When neutral antisite zirconium on the silicon sublattice (site 2 of 2) in ordered Hf0.5Zr0.5SiO4 (I-4m2) (36-atom cell, from the pure elements) is calculated with MACE-MPA-0 (machine-learned potential), the energy of formation is 1.87 eV.

When neutral antisite nitrogen on the gallium sublattice in ordered In0.5Ga0.5N (P-4m2) (32-atom cell, from the pure elements) is calculated with PBEsol, the energy of formation is 6.58 eV.

When a neutral vacancy on the yttrium sublattice in YAlO3 (Imma) (40-atom cell, from the pure elements) is calculated with PBEsol, the energy of formation is 12.86 eV.

When a neutral vacancy on the yttrium sublattice in rock-salt YSb (32-atom cell, Y-rich) is calculated with PET-MAD-S 1.6 (machine-learned potential), the energy of formation is 4.42 eV.